DFT results

r2SCAN predicts that Y2ScAl6 [P6/mmm] has a reflectance dip wavelength of 540 nm and a reflectance at the dip of 49 %.
Experimentally, Pb3(PO4)2 (C2/c) has a refractive index of 1.97. r²SCAN shifted to the HSE06 gap+SOC predicts that monoclinic Pb3(PO4)2 has a refractive index n (λ → ∞) of 2.05, a clamped-ion dielectric permittivity ε(∞) of 4.21, an optical constant n at 589 nm of 2.10, a Δn(λ → ∞) of 0.032, a birefringence at a wavelength of 589 nm of 0.037 and a V-number of 28.
r2SCAN predicts that Mg2CoRh5B2 [P4/mbm] has a nearest-neighbour bond length d(Rh–B) of 2.13 Å, a nearest-neighbour bond length d(Co–Rh) of 2.56 Å and a nearest-neighbour bond length d(Mg–B) of 2.60 Å.
r²SCAN+rVV10 predicts that monoclinic TlFeSe2 [C2/m, No. 12] has an elastic constant C46 of 6.7 GPa.
r2SCAN gives hexagonal La2GaAl2Si [P-6m2, No. 187] (remark: metallic, and in good metals electrons carry most of the heat) a bulk modulus divided by modulus of rigidity of 1.30, a longitudinal wave velocity of 5.53 km s⁻¹, a speed of sound (transverse waves) of 3.41 km s⁻¹, a mean sound speed of 3.76 km s⁻¹, a θD of 389 K and a minimum lattice thermal conductivity κ_min of 0.83 W m⁻¹ K⁻¹.
r2SCAN predicts that rhombohedral CaMg3Zn8 [R3m, No. 160] has a dNN(Zn–Zn) of 2.58 Å, a nearest-neighbour bond length d(Mg–Zn) of 3.00 Å and a nearest-neighbour bond length d(Ca–Zn) of 3.07 Å.
r2SCAN predicts that Ca2FeO4 [I4/mmm] has an average spin moment per Fe atom including induced moments of 3.76 Bohr magnetons.
r²SCAN+rVV10 predicts that monoclinic Ba6Bi2SbAs [P21/c, No. 14] has a shear modulus G of 9.7 GPa, an elastic modulus of 25.7 GPa, a lateral contraction ratio ν of 0.33, a ρ of 5.12 g/cm³, a bulk modulus B of 23.9 GPa and an elastic anisotropy index Aᵁ of 0.59.
r2SCAN predicts that tetragonal Ru2MnAl [P4/mmm, No. 123] has a heat of formation of -0.5 eV atom⁻¹.
HSE06 gives CsRbTcF6 [P-31c] a computed band gap of 4.5 eV.
r2SCAN gives orthorhombic Zr3Pt3Zn2Al [Amm2, No. 38] a 400–700 nm absorption cross section per volume of a sphere in water in the small-particle limit of 14 μm²/μm³ and a 700–1350 nm absorption cross section per volume of a sphere in water in the small-particle limit of 5.3 μm²/μm³.
r²SCAN+rVV10 gives CaIn2SnBi2 [Pmc21] an imaginary dielectric function ε2 (interband only) at 0.5 eV of 76, an imaginary dielectric function ε2 (interband only) at 0.75 eV of 67, an imaginary dielectric function ε2 (interband only) at 1 eV of 55, an imaginary dielectric function ε2 (interband only) at 1.25 eV of 53, an imaginary dielectric function ε2 (interband only) at 1.5 eV of 43 and an imaginary dielectric function ε2 (interband only) at 2 eV of 28.